First-principles data

formula & space group & method & highest zone-centre vibration of the computed cell [cm⁻¹] \\
\hline
CoAlSi & P4/nmm & SevenNet-l3i5 (machine-learned potential) & 381.4 \\